crystal	symmetry	method	result
Zr6ZnIn5	Cmmm	DFT (r2SCAN)	closest Zr–In contact distance 3.03 Å; closest Zr–Zn contact distance 3.06 Å; nearest-neighbour In–In distance 3.12 Å
SnVTi₂	Ama2	DFT (r2SCAN)	ρλ along the worst axis 41.0 ×10⁻¹⁶ Ω m²